Simulation summary

With r2SCAN + Boltzmann transport with a constant mean free path, we obtain for Ga<sub>16</sub>Co<sub>3</sub>Y<sub>4</sub> [P4/mmm] (r2SCAN structure) (remark: this method missed its lab check; so anisotropic that a polycrystal's value can lie far from the mean) an ordinary Hall coefficient R<sub>0</sub> at 295 K in a weak field parallel to a (negative for electron-like carriers) of -17.1 ×10⁻¹⁰ m³/C, a weak-field ordinary Hall constant at 295 K for a c-axis field (positive if hole-like) of 0.674 ×10⁻¹⁰ m³/C and a direction-averaged ordinary low-field Hall coefficient R<sub>H</sub> at 295 K (negative for electrons) of -11.2 ×10⁻¹⁰ m³/C.